Calculated properties

| crystal | system | theory | shortest Y-I distance (center to ligand) [Å] | longest Y-I distance (center to ligand) [Å] | smallest I-Y-I angle [degrees] | largest I-Y-I angle [degrees] |
|---|---|---|---|---|---|---|
| gaseous YI3⁺ | doublet, cation of: yttrium triiodide | ωB97X-D3(BJ) | 2.679 | 2.801 | 70 | 115 |